DFT results

Within one-shot HSE06 on r2SCAN+rVV10 orbitals and geometries, an M-phase (P21/c) ZrO2 (001) film with 6 layers of metal ions and vacuum on both sides (2 × 1 lateral supercell, no passivation, Y_Zr ×2 and V_O ×1 per 54 Å² cell, dopants in the mid-slab layers) (remark: not checked against measurements; the doped film is only metastable) is found to have an energy of solution of cubic bixbyite Y2O3 with formation of monoclinic ZrO2 of 0.534 eV per Y.